First-principles data

We ran DFT-PBE on CoNiAl2 (space group Cmcm) (+1% biaxial strain in the (001) plane) and found that its length of lattice vector a is 5.749 Å, its cell length b is 8.260 Å, its c is 4.062 Å, its density ρ is 5.909 g/cm^3, its ⟨dNN⟩ is 2.485 Å and its distance from aluminum to the closest atom in its first coordination shell is 2.484 Å.